DFT results

monoclinic BiSbAlS4Br in No. 8, -1.6% biaxial strain in the (001) plane by r²SCAN+D3(BJ) -> V/N 23 Å^3/atom
cubic CsNa2Sb in No. 225 by AM05 -> V/N 33 Å^3/atom
hexagonal Ti3Pt2CoAl3 in No. 189 by DFT-PBEsol -> V/N 15 Å^3/atom
VSn in P213 by vdW-DF3-opt2 -> V/N 18 Å^3/atom
hexagonal Ti3Co2Ga3 in No. 189 by BLYP -> V/N 15 Å^3/atom
orthorhombic LaCuC2 in No. 63 by PET-OMat-S (machine-learned potential) -> V/N 14 Å^3/atom
tetragonal Ag4SnSb in No. 99 by OFR2 -> V/N 20 Å^3/atom
triclinic MgP4O8 in No. 2 by DFT-PBEsol -> V/N 13 Å^3/atom